DFT results

| Formula | Space group | System | Functional | Remark | Result |
|---|---|---|---|---|---|
| BaIrP (barium iridium phosphide) | P213, #198 | n-type carriers | HSE06 + SOC | - | Seebeck coefficient at room temperature and a carrier concentration of 1e+18 cm⁻³ 6 μV K⁻¹; Seebeck coefficient at room temperature and a carrier concentration of 1e+19 cm⁻³ 6 μV K⁻¹; Seebeck coefficient at room temperature and a carrier concentration of 1e+20 cm⁻³ 6 μV K⁻¹; Seebeck coefficient at room temperature and a carrier concentration of 1e+21 cm⁻³ 3 μV K⁻¹ |
| MgCd2Te3 (magnesium cadmium telluride) | Cc, #9 | n-type carriers | HSE06 + SOC | - | Seebeck coefficient at room temperature and a carrier concentration of 1e+18 cm⁻³ -241 μV K⁻¹; Seebeck coefficient at room temperature and a carrier concentration of 1e+19 cm⁻³ -87 μV K⁻¹; Seebeck coefficient at room temperature and a carrier concentration of 1e+20 cm⁻³ -23 μV K⁻¹ |
| α-AlNa3H6 | - | positive charge carriers (holes) | HSE06 + SOC | - | Seebeck coefficient at room temperature and a carrier concentration of 1e+18 cm⁻³ 590 μV K⁻¹; Seebeck coefficient at room temperature and a carrier concentration of 1e+19 cm⁻³ 393 μV K⁻¹; Seebeck coefficient at room temperature and a carrier concentration of 1e+20 cm⁻³ 202 μV K⁻¹; Seebeck coefficient at room temperature and a carrier concentration of 1e+21 cm⁻³ 63 μV K⁻¹ |
| BaZnCl4 (barium zinc chloride) | Pbcn, #60 | positive charge carriers (holes) | HSE06 + SOC | - | Seebeck coefficient at room temperature and a carrier concentration of 1e+18 cm⁻³ 599 μV K⁻¹; Seebeck coefficient at room temperature and a carrier concentration of 1e+19 cm⁻³ 402 μV K⁻¹; Seebeck coefficient at room temperature and a carrier concentration of 1e+20 cm⁻³ 218 μV K⁻¹; Seebeck coefficient at room temperature and a carrier concentration of 1e+21 cm⁻³ 88 μV K⁻¹ |
| HfTiO4 (hafnium titanium oxide) | I-4m2, #119 | positive charge carriers (holes) | r2SCAN + SOC | - | Seebeck coefficient at room temperature and a carrier concentration of 1e+18 cm⁻³ 677 μV K⁻¹; Seebeck coefficient at room temperature and a carrier concentration of 1e+19 cm⁻³ 479 μV K⁻¹; Seebeck coefficient at room temperature and a carrier concentration of 1e+20 cm⁻³ 284 μV K⁻¹; Seebeck coefficient at room temperature and a carrier concentration of 1e+21 cm⁻³ 114 μV K⁻¹ |
| AlAgTeSe | Cc, #9 | positive charge carriers (holes) | HSE06 + SOC | - | Seebeck coefficient at room temperature and a carrier concentration of 1e+18 cm⁻³ 423 μV K⁻¹; Seebeck coefficient at room temperature and a carrier concentration of 1e+19 cm⁻³ 238 μV K⁻¹; Seebeck coefficient at room temperature and a carrier concentration of 1e+20 cm⁻³ 118 μV K⁻¹; Seebeck coefficient at room temperature and a carrier concentration of 1e+21 cm⁻³ 74 μV K⁻¹ |
| Y3Ga5TiO14 (yttrium gallium titanium oxide) | P321, #150 | n-type carriers | r2SCAN + SOC | - | Seebeck coefficient at room temperature and a carrier concentration of 1e+18 cm⁻³ -684 μV K⁻¹; Seebeck coefficient at room temperature and a carrier concentration of 1e+19 cm⁻³ -486 μV K⁻¹; Seebeck coefficient at room temperature and a carrier concentration of 1e+20 cm⁻³ -288 μV K⁻¹; Seebeck coefficient at room temperature and a carrier concentration of 1e+21 cm⁻³ -85 μV K⁻¹ |
| MgLiAsO4 | Pnma, #62 | positive charge carriers (holes) | HSE06 + SOC | - | Seebeck coefficient at room temperature and a carrier concentration of 1e+18 cm⁻³ 639 μV K⁻¹; Seebeck coefficient at room temperature and a carrier concentration of 1e+19 cm⁻³ 442 μV K⁻¹; Seebeck coefficient at room temperature and a carrier concentration of 1e+20 cm⁻³ 250 μV K⁻¹; Seebeck coefficient at room temperature and a carrier concentration of 1e+21 cm⁻³ 99 μV K⁻¹ |
| Ba2ZrSnO6 | Fm-3m | electrons | r2SCAN + SOC | - | Seebeck coefficient at room temperature and a carrier concentration of 1e+18 cm⁻³ -488 μV K⁻¹; Seebeck coefficient at room temperature and a carrier concentration of 1e+19 cm⁻³ -292 μV K⁻¹; Seebeck coefficient at room temperature and a carrier concentration of 1e+20 cm⁻³ -120 μV K⁻¹; Seebeck coefficient at room temperature and a carrier concentration of 1e+21 cm⁻³ -42 μV K⁻¹ |
| Rb3TiF7 (rubidium titanium fluoride) | P4/mbm, #127 | n-type carriers | HSE06 + SOC | The electrons are so heavy that they may hop rather than move in bands, which the calculation assumes | Seebeck coefficient at room temperature and a carrier concentration of 1e+18 cm⁻³ -847 μV K⁻¹; Seebeck coefficient at room temperature and a carrier concentration of 1e+19 cm⁻³ -648 μV K⁻¹; Seebeck coefficient at room temperature and a carrier concentration of 1e+20 cm⁻³ -450 μV K⁻¹; Seebeck coefficient at room temperature and a carrier concentration of 1e+21 cm⁻³ -252 μV K⁻¹ |
| InCdPSe | R3m, #160 | n-type carriers | r2SCAN + SOC | - | Seebeck coefficient at room temperature and a carrier concentration of 1e+18 cm⁻³ -185 μV K⁻¹; Seebeck coefficient at room temperature and a carrier concentration of 1e+19 cm⁻³ -59 μV K⁻¹ |
| Ba5SeS4 | Immm, #71 | n-type carriers | r2SCAN + SOC | - | Seebeck coefficient at room temperature and a carrier concentration of 1e+18 cm⁻³ -501 μV K⁻¹; Seebeck coefficient at room temperature and a carrier concentration of 1e+19 cm⁻³ -305 μV K⁻¹; Seebeck coefficient at room temperature and a carrier concentration of 1e+20 cm⁻³ -128 μV K⁻¹; Seebeck coefficient at room temperature and a carrier concentration of 1e+21 cm⁻³ -34 μV K⁻¹ |
| WMoSe4 (tungsten molybdenum selenide) | P-3m1, #164 | positive charge carriers (holes) | r2SCAN + SOC | The undoped crystal's own electrons and holes change the coefficient by 10 μV/K or more up to 10¹⁸ per cm³ at 900 K, and the second set's often at heavier doping and lower temperature too. Those values hang on the gap, and on giving electrons and holes the same relaxation time. r2SCAN usually makes a gap too narrow. HSE06 gives these bands a gap of 1.31 eV | Seebeck coefficient at room temperature and a carrier concentration of 1e+18 cm⁻³ 496 μV K⁻¹; Seebeck coefficient at room temperature and a carrier concentration of 1e+19 cm⁻³ 301 μV K⁻¹; Seebeck coefficient at room temperature and a carrier concentration of 1e+20 cm⁻³ 135 μV K⁻¹; Seebeck coefficient at room temperature and a carrier concentration of 1e+21 cm⁻³ 35 μV K⁻¹ |
| Mg2SnF6 (magnesium tin fluoride) | P-31m, #162 | n-type carriers | r2SCAN + SOC | - | Seebeck coefficient at room temperature and a carrier concentration of 1e+18 cm⁻³ -525 μV K⁻¹; Seebeck coefficient at room temperature and a carrier concentration of 1e+19 cm⁻³ -335 μV K⁻¹; Seebeck coefficient at room temperature and a carrier concentration of 1e+20 cm⁻³ -187 μV K⁻¹; Seebeck coefficient at room temperature and a carrier concentration of 1e+21 cm⁻³ -74 μV K⁻¹ |
| wurtzite AlN | P63mc, #186 | positive charge carriers (holes) | r2SCAN + SOC | - | Seebeck coefficient at room temperature and a carrier concentration of 1e+18 cm⁻³ 553 μV K⁻¹; Seebeck coefficient at room temperature and a carrier concentration of 1e+19 cm⁻³ 356 μV K⁻¹; Seebeck coefficient at room temperature and a carrier concentration of 1e+20 cm⁻³ 171 μV K⁻¹; Seebeck coefficient at room temperature and a carrier concentration of 1e+21 cm⁻³ 55 μV K⁻¹ |
| HfNb3O6 | R-3 | electrons | r2SCAN + SOC | The undoped crystal's own electrons and holes change the coefficient by 10 μV/K or more up to 10¹⁸ per cm³ at 900 K, and the second set's often at heavier doping and lower temperature too. Those values hang on the gap, and on giving electrons and holes the same relaxation time. r2SCAN usually makes a gap too narrow. HSE06 gives these bands a gap of 2.00 eV; The electrons are so heavy that they may hop rather than move in bands, which the calculation assumes | Seebeck coefficient at room temperature and a carrier concentration of 1e+18 cm⁻³ -745 μV K⁻¹; Seebeck coefficient at room temperature and a carrier concentration of 1e+19 cm⁻³ -547 μV K⁻¹; Seebeck coefficient at room temperature and a carrier concentration of 1e+20 cm⁻³ -348 μV K⁻¹; Seebeck coefficient at room temperature and a carrier concentration of 1e+21 cm⁻³ -145 μV K⁻¹ |
| wurtzite-derived MgGeN2 | - | positive charge carriers (holes) | HSE06 + SOC | - | Seebeck coefficient at room temperature and a carrier concentration of 1e+18 cm⁻³ 535 μV K⁻¹; Seebeck coefficient at room temperature and a carrier concentration of 1e+19 cm⁻³ 340 μV K⁻¹; Seebeck coefficient at room temperature and a carrier concentration of 1e+20 cm⁻³ 165 μV K⁻¹; Seebeck coefficient at room temperature and a carrier concentration of 1e+21 cm⁻³ 73 μV K⁻¹ |
| Au2CaGeSe4 | I222, #23 | n-type carriers | r2SCAN + SOC | - | Seebeck coefficient at room temperature and a carrier concentration of 1e+18 cm⁻³ -449 μV K⁻¹; Seebeck coefficient at room temperature and a carrier concentration of 1e+19 cm⁻³ -255 μV K⁻¹; Seebeck coefficient at room temperature and a carrier concentration of 1e+20 cm⁻³ -94 μV K⁻¹; Seebeck coefficient at room temperature and a carrier concentration of 1e+21 cm⁻³ -32 μV K⁻¹ |
| TlIn3F10 | Pmma | electrons | HSE06 + SOC | - | Seebeck coefficient at room temperature and a carrier concentration of 1e+18 cm⁻³ -535 μV K⁻¹; Seebeck coefficient at room temperature and a carrier concentration of 1e+19 cm⁻³ -339 μV K⁻¹; Seebeck coefficient at room temperature and a carrier concentration of 1e+20 cm⁻³ -157 μV K⁻¹; Seebeck coefficient at room temperature and a carrier concentration of 1e+21 cm⁻³ -34 μV K⁻¹ |
| Ba2SrP2O8 | R-3m, #166 | n-type carriers | r2SCAN + SOC | - | Seebeck coefficient at room temperature and a carrier concentration of 1e+18 cm⁻³ -624 μV K⁻¹; Seebeck coefficient at room temperature and a carrier concentration of 1e+19 cm⁻³ -426 μV K⁻¹; Seebeck coefficient at room temperature and a carrier concentration of 1e+20 cm⁻³ -230 μV K⁻¹; Seebeck coefficient at room temperature and a carrier concentration of 1e+21 cm⁻³ -69 μV K⁻¹ |
| Sr2(NO3)(OH)3 | P-62m | electrons | HSE06 + SOC | - | Seebeck coefficient at room temperature and a carrier concentration of 1e+18 cm⁻³ -610 μV K⁻¹; Seebeck coefficient at room temperature and a carrier concentration of 1e+19 cm⁻³ -413 μV K⁻¹; Seebeck coefficient at room temperature and a carrier concentration of 1e+20 cm⁻³ -222 μV K⁻¹; Seebeck coefficient at room temperature and a carrier concentration of 1e+21 cm⁻³ -75 μV K⁻¹ |
| LaScMoO6 (lanthanum scandium molybdenum oxide) | P312, #149 | positive charge carriers (holes) | HSE06 + SOC | - | Seebeck coefficient at room temperature and a carrier concentration of 1e+18 cm⁻³ 714 μV K⁻¹; Seebeck coefficient at room temperature and a carrier concentration of 1e+19 cm⁻³ 515 μV K⁻¹; Seebeck coefficient at room temperature and a carrier concentration of 1e+20 cm⁻³ 318 μV K⁻¹; Seebeck coefficient at room temperature and a carrier concentration of 1e+21 cm⁻³ 132 μV K⁻¹ |
| LiScP2O7 | P21 | electrons | r2SCAN + SOC | The electrons are so heavy that they may hop rather than move in bands, which the calculation assumes | Seebeck coefficient at room temperature and a carrier concentration of 1e+18 cm⁻³ -675 μV K⁻¹; Seebeck coefficient at room temperature and a carrier concentration of 1e+19 cm⁻³ -477 μV K⁻¹; Seebeck coefficient at room temperature and a carrier concentration of 1e+20 cm⁻³ -281 μV K⁻¹; Seebeck coefficient at room temperature and a carrier concentration of 1e+21 cm⁻³ -102 μV K⁻¹ |
| Hg3SeS2 | Cmc21, #36 | n-type carriers | HSE06 + SOC | - | Seebeck coefficient at room temperature and a carrier concentration of 1e+18 cm⁻³ -103 μV K⁻¹; Seebeck coefficient at room temperature and a carrier concentration of 1e+19 cm⁻³ -39 μV K⁻¹ |